{"compound": "Si", "system": "gallium–platinum defect pair (Ga_Si–Pt_Si), spin-polarized, total moment 0 μB at charge state +1 and 1 μB at charge state 0", "method": "DFT-HSE06", "total mass-weighted distortion ΔQ (+1/0) [amu^½ Å]": 2.69, "maximum ionic displacement between the +1 and 0 charge states [angstrom]": 0.14}
{"compound": "Ge", "system": "substitutional cobalt impurity (Co_Ge), spin-polarized, total moment 0 μB at charge state +1 and 1 μB at charge state 0", "method": "DFT-r2SCAN", "remark": "may be a broken-symmetry spin state; one charge would lose its carrier to a band; this level is far from its measurements", "total mass-weighted distortion ΔQ (+1/0) [amu^½ Å]": 0.66, "maximum ionic displacement between the +1 and 0 charge states [angstrom]": 0.02}
{"compound": "α-quartz SiO₂", "space_group": "P3₂21", "system": "iron interstitial (Feᵢ), spin-polarized, total moment 4 μB at charge state +2 and 3 μB at charge state +1", "method": "DFT-r2SCAN", "total mass-weighted distortion ΔQ (+2/+1) [amu^½ Å]": 6.95, "maximum ionic displacement between the +2 and +1 charge states [angstrom]": 0.75}
{"compound": "monoclinic HfO2", "space_group": "P21/c", "system": "Co on Hf's site, net spin 2 μB at charge +1 and 3 μB at charge 0, in a metastable form at charge 0", "method": "DFT-HSE06", "remark": "the same atoms are lower as another defect; the spin is unsure; a lower electronic state was found", "total mass-weighted distortion ΔQ (+1/0) [amu^½ Å]": 2.19, "maximum ionic displacement between the +1 and 0 charge states [angstrom]": 0.23}
{"compound": "4H-SiC", "space_group": "P6₃mc", "system": "silver interstitial (Agᵢ), spin-polarized, total moment 0 μB at charge state +1 and 1 μB at charge state 0", "method": "DFT-HSE06", "remark": "one charge is never the lowest (negative U)", "total mass-weighted distortion ΔQ (+1/0) [amu^½ Å]": 8.51, "maximum ionic displacement between the +1 and 0 charge states [angstrom]": 0.78}
{"compound": "C", "space_group": "Fd-3m", "system": "monovacancy (v_C), net spin moment: 0 μB for charge 0, 1 μB for charge -1, metastable defect configuration for charge -1", "method": "DD-r²SCAN", "remark": "the spin is unsure; may be a broken-symmetry spin state", "total mass-weighted distortion ΔQ (0/-1) [amu^½ Å]": 0.39, "maximum ionic displacement between the 0 and -1 charge states [angstrom]": 0.05}
{"compound": "alpha-Al2O3", "space_group": "R-3c", "system": "interstitial Ru, net spin 1 μB at charge -1 and 0 μB at charge -2", "method": "DFT-r2SCAN", "remark": "one charge is never the lowest (negative U)", "total mass-weighted distortion ΔQ (-1/-2) [amu^½ Å]": 3.59, "maximum ionic displacement between the -1 and -2 charge states [angstrom]": 0.32}
{"compound": "wurtzite GaN", "space_group": "P63mc", "system": "Sc on Ga's site next to a vacancy of N, net spin 1 μB at charge +2 and 0 μB at charge +1", "method": "HISS", "total mass-weighted distortion ΔQ (+2/+1) [amu^½ Å]": 3.64, "maximum ionic displacement between the +2 and +1 charge states [angstrom]": 0.27}